First-principles data

compound & space group & theory & result \\
\hline
SrPt$_5$Ga$_3$ & No. 63 & r2SCAN & nearest neighbours (Pt–Ga) 2.39 Å; nearest neighbours (Sr–Ga) 3.38 Å \\
Pd$_3$In$_8$Ga & No. 221 & r2SCAN & nearest neighbours (Pd–In) 2.78 Å; nearest neighbours (In–Ga) 2.84 Å \\
C$_7$H$_4$AgNO$_2$S$_2$ & No. 14 & r2SCAN+rVV10 & nearest neighbours (C–H) 1.08 Å; nearest neighbours (C–N) 1.32 Å; nearest neighbours (C–C) 1.38 Å; nearest neighbours (O–S) 1.44 Å; nearest neighbours (C–S) 1.70 Å; nearest neighbours (Ag–N) 2.20 Å \\
Ca$_5$Pd$_4$Zn & No. 123 & r2SCAN & nearest neighbours (Ca–Pd) 3.03 Å; nearest neighbours (Ca–Zn) 3.14 Å \\
NiPS & No. 29 & r2SCAN & nearest neighbours (P–S) 2.13 Å; nearest neighbours (Ni–P) 2.29 Å \\
Mg$_6$CrN$_5$ & No. 193 & r2SCAN & nearest neighbours (Cr–N) 1.75 Å; nearest neighbours (Mg–N) 2.11 Å \\
V$_5$Mo$_2$ & No. 12 & r2SCAN & nearest neighbours (V–Mo) 2.55 Å; nearest neighbours (V–V) 2.56 Å \\
Sc4RuPd & P4/mmm & r2SCAN & nearest neighbours (Sc–Ru) 2.77 Å; nearest neighbours (Sc–Pd) 2.83 Å \\
Mg$_5$Ti$_{13}$O$_{30}$ & No. 8 & r2SCAN+U & nearest neighbours (Ti–O) 1.80 Å; nearest neighbours (Mg–O) 1.98 Å \\
Y$_6$Au$_2$N & No. 14 & r2SCAN & nearest neighbours (Y–N) 2.42 Å; nearest neighbours (Y–Au) 2.87 Å \\
Y$_2$Sc$_5$Zr & No. 55 & r2SCAN & nearest neighbours (Y–Sc) 3.26 Å; nearest neighbours (Sc–Zr) 3.28 Å \\
Sc2CuAg & Fm-3m & r2SCAN & nearest neighbours (Sc–Ag) 2.89 Å; nearest neighbours (Sc–Cu) 2.89 Å \\